Ba11Sr4CaO16 (I4/mmm)
functional: r2SCAN0
V/N: 19.6 Å^3/atom

Sc$_3$Se$_2$S$_2$ (C2/m, monoclinic)
functional: PBEsol
V/N: 20.4 Å^3/atom

Pt$_2$RbS$_3$ (R$\bar{3}$m, rhombohedral)
functional: HSE06
V/N: 24.7 Å^3/atom

Co$_8$ScPr$_3$As$_8$ (P4/mmm, tetragonal)
functional: r2SCAN
V/N: 16.3 Å^3/atom

AgCu$_4$Nd (F$\bar{4}$3m, cubic)
functional: r2SCAN
V/N: 15.4 Å^3/atom

In4GeSe4 (Pa-3)
functional: HSE06+D3
V/N: 26.5 Å^3/atom

RhFe$_7$Se$_{16}$ (R$\bar{3}$, rhombohedral)
functional: r2SCAN
V/N: 16.2 Å^3/atom

SnTaNbO6 (Cm)
functional: r2SCAN
V/N: 14.9 Å^3/atom